Simulation summary

Q: What does rev-vdW-DF2 give for the surface reaction (CH3)2NNH2(ads) → CH3N(CH2)NH2(ads) + H(ads) on Cp-covered Ru(0001) (1.9 Cp nm⁻²) (1.59 nm² cell) (remark: this method missed its lab check on clean surfaces' barriers)?
A: The forward barrier E_a,fwd, referenced to the adsorbed reactant is 0.66 eV.

Q: What does r2SCAN+rVV10//rev-vdW-DF2 give for N2O* dissociation to NO* + N* on PF3/Ir(111) with 2.9 PF3 species/nm² (1.03 nm² cell) (remark: the same calculation in rev-vdW-DF2 missed its lab check on clean surfaces' barriers; the barrier may be too high, as the path starts above the reactants' lowest state; the saddle has no imaginary mode on a rigid slab; an earlier saddle may be higher)?
A: The forward barrier E_a,fwd, referenced to the adsorbed reactant is 0.53 eV, the reverse barrier height, E_b,rev, from products at infinite separation on the surface is 1.74 eV, the E_a,app (from the gas-phase reactant) is -0.28 eV and the E_TS(covered) − E_TS(clean), both relative to the gas phase is 0.08 eV.

Q: What does r2SCAN+rVV10//rev-vdW-DF2 give for the reaction CH2C(O)CHCCCH* → CH2C(O)CHCC* + CH* on Rh(100) (remark: the same calculation in rev-vdW-DF2 missed its lab check)?
A: The forward barrier E_a,fwd, referenced to the adsorbed reactant is 0.75 eV.